Calculated properties

| formula | symmetry | system | method | remark | result |
|---|---|---|---|---|---|
| tetragonal CuAl<sub>2</sub>AsSe<sub>2</sub>(1 0 0) surface | I-4m2 | 9.9 Å film | PET-OMat-S (machine-learned potential) | - | surface energy 0.53 J/m² |
| orthorhombic Ti-Rh compound Ti<sub>7</sub>Rh(0 1 0) surface | Immm | 11.2 Å film | DFT (LDA) | - | DOS within ~0.2 eV of E<sub>F</sub> 1.566 states/eV per atom |
| tetragonal HfNb<sub>2</sub>N (hafnium niobium nitride) | P4/nmm | (1 0 0)-oriented surface, 9.7 Å film | optB88-vdW | doubtful: it includes the strain energy of another functional's geometry | surface energy 2.49 J/m² |
| tetragonal Hf-Co-Al compound HfCo<sub>2</sub>Al<sub>5</sub> | I4/mmm | point defect Mn<sub>Co</sub>, 1 in 8 | MACE-MPA-0 (machine-learned potential) | - | substitution energy E<sub>sub</sub> 0.94 eV |
| Sr4Mg5La | P4/mmm | (101) surface, 12.0 Å film | hybrid DFT (HSE06) | - | work function Φ 2.89 eV |
| orthorhombic Sc<sub>2</sub>ZrNi<sub>4</sub>Si<sub>4</sub> (scandium zirconium nickel silicide) | Immm | point defect Ge<sub>Si</sub> (9-fold site), 12.5% Ge | HISS | - | DOS within ~0.4 eV of E<sub>F</sub> 0.316 states/eV per atom |
| Ruddlesden-Popper Sr<sub>3</sub>Fe<sub>2</sub>O<sub>6</sub>(1 0 1) surface | I4/mmm | 3.7 Å film | DFT (r2SCAN) | not the ground state | ionization energy 4.43 eV |
| tetragonal Hf-Ag-Cu compound Hf<sub>2</sub>AgCu | P4mm | point defect B<sub>i</sub><sup>0</sup>, 32-atom cell | DFT (r2SCAN) | - | maximum displacement of a host atom from its unrelaxed position 0.315 Å |
| tetragonal Rh-Pd-Zn compound Rh<sub>2</sub>PdZn<sub>3</sub> | P4/mmm | - | hybrid DFT (HSE06) | doubtful: it includes the strain energy of another functional's geometry | formation enthalpy -0.63 eV atom⁻¹ |
| orthorhombic Hf<sub>3</sub>Ti<sub>2</sub>C<sub>2</sub>N<sub>3</sub> | Imm2 | - | DFT (r2SCAN) | - | unit-cell edge length a 3.159 Å; cell parameter along the b axis 4.485 Å; unit-cell parameter c 15.74 Å; mass density 10.38 g cm⁻³; mean NN distance 2.209 Å; minimum interatomic distance 2.144 Å |
| rhombohedral Pb<sub>4</sub>S<sub>2</sub>SeTe | R-3m | - | hybrid DFT (HSE06) | - | calculated maximum gap around the Fermi energy 0.941 eV; calculated HOMO-LUMO energy gap ΔE<sub>HL</sub> 0.941 eV |
| cubic Li<sub>3</sub>BaTa<sub>4</sub>O<sub>12</sub> (lithium barium tantalum oxide) | Im-3 | - | TM | - | DOS within ~0.4 eV of E<sub>F</sub> 0.139 states/eV per atom |
| Ti3MoIr | Cmcm | - | hybrid DFT (HSE06) | doubtful: it includes the strain energy of another functional's geometry | formation enthalpy -0.58 eV atom⁻¹ |
| tetragonal Sr-Ca compound Sr<sub>4</sub>Ca<sub>3</sub>(1 0 1) surface | I4/mmm | 9.1 Å film | DFT-PBEsol | - | work function Φ 2.60 eV |
| Zn4SSe2Te | Amm2 | Al substituting for Zn (next to 2 Se and 2 Te), 1 in 16 | r²SCAN+D3(BJ)-ATM+SOC | doubtful: it includes the strain energy of another functional's geometry | substitution energy E<sub>sub</sub> 1.04 eV |
| orthorhombic AuAlS<sub>2</sub> (gold aluminum sulfide) | Ibam | - | PET-OMat-S+D3(BJ) (machine-learned potential) | - | G<sub>H</sub> 16.91 GPa; aggregate Young's modulus Y (VRH) 43.14 GPa; Poisson's ratio (Hill) 0.275 |
| monoclinic CdZn<sub>6</sub>O<sub>7</sub> (cadmium zinc oxide) | C2 | - | hybrid DFT (HSE06) | - | formation enthalpy -1.45 eV atom⁻¹ |
| V<sub>2</sub>GaC MAX phase | - | point defect Li<sub>Ga</sub>, 1 in 8 | HSEsol+SOC | - | DOS within ~0.4 eV of E<sub>F</sub> 0.405 states/eV per atom |
| beta-nickel oxalate | - | - | SCAN+rVV10 | not the ground state | calculated maximum gap around the Fermi energy 2.280 eV; calculated HOMO-LUMO energy gap ΔE<sub>HL</sub> 2.280 eV |
| trigonal Pd-Ni-Au-In compound PdNiAuIn<sub>2</sub>(11-20) surface | P3m1 | 6.5 Å film | vdW-DF-C09 | - | calculated energy gap 0.00 eV |
| hexagonal Nb<sub>3</sub>S<sub>4</sub> (niobium sulfide) | P6<sub>3</sub>/m | point defect Fe<sub>Nb</sub>, 16.7% Fe | DFT-PBEsol | - | DOS within ~0.4 eV of E<sub>F</sub> 0.432 states/eV per atom; spin polarisation near the Fermi level 0.33 %; total magnetic moment per cell 2.163 μB; max. atomic spin moment m<sub>s</sub> 2.354 μB |
| orthorhombic Au-Ag compound Au<sub>3</sub>Ag | Cmmm | point defect V<sub>Au</sub><sup>0</sup> (next to 4 Ag and 8 Au), 32-atom cell | r²SCAN+SOC | - | DOS within ~0.4 eV of E<sub>F</sub> 0.272 states/eV per atom |
| tetragonal Ti<sub>2</sub>Ge (titanium germanide) | P4/nmm | point defect H<sub>i</sub><sup>0</sup>, 24-atom cell, Ti-rich | TM | doubtful: it includes the strain energy of another functional's geometry | E<sub>form</sub> -0.67 eV |
| ordered Zr<sub>0.5</sub>Ti<sub>0.5</sub>Pd | - | (110)-oriented film, about 13 Å thick (on the ordered crystal's own axes) | hybrid DFT (HSE06) | - | calculated energy gap 0.00 eV |